Calculated properties

Compound & Symmetry & Functional & Energy above competing phases [meV/atom] & States at Fermi level [per eV per atom] \\
\hline
Ag3HgRu4O12 & C2/m & DFT (r2SCAN) & 29 & 0.42 \\